NbMnN (110) surface [#109], film 6.0 angstroms in thickness by DFT-PBE -> E_surf 1.92 J/m²
GaAl2AsSb2 (100) surface [#44], film 6.4 angstroms in thickness by DFT-PBEsol -> E_surf 0.66 J/m²
PtSeTe [Cm], (010) surface, 7.8 Å film by DFT-r2SCAN (remark: doubtful: it includes the strain energy of another functional's geometry) -> E_surf 0.85 J/m²
Pd2GeSi [Pmn21], (100) surface, 5.2 Å film by revPBE (remark: doubtful: it includes the strain energy of another functional's geometry) -> E_surf 1.07 J/m²
In2PAs (11-20) surface [#160], film 10.6 angstroms in thickness by MACE-MPA-0 (machine-learned potential) -> E_surf 0.51 J/m²
K4HfCS6 [Imm2], (010) surface, 11.3 Å film by SevenNet-l3i5 (machine-learned potential) -> E_surf 0.20 J/m²
CoCu2 (311) surface [#225], film 8.2 angstroms in thickness by MEAM (force field) -> E_surf -0.17 J/m²
MgZr [R-3m], (11-20) surface, 9.1 Å film by DFT-r2SCAN -> E_surf 1.41 J/m²
Ag2NiSn (100) surface [#129], film 4.2 angstroms in thickness by PET-OMat-S (machine-learned potential) -> E_surf 0.81 J/m²
β-cobalt (111) surface, film 12.0 angstroms in thickness by DFT-PBEsol -> E_surf 2.41 J/m² [measured: Co (Fm-3m): mean surface energy 2.282 J/m² (high temperature, near melting point)]
hcp zinc (0001) surface, film 16.8 angstroms in thickness by PET-OMat-S (machine-learned potential) -> E_surf 0.40 J/m² [measured: surface energy 0.4 J/m² (single crystal, (0001) face, 298 K, approximate value, cleavage)]
RuRh (11-20) surface [#166], film 5.3 angstroms in thickness by PW91 (remark: doubtful: it includes the strain energy of another functional's geometry) -> E_surf 2.61 J/m²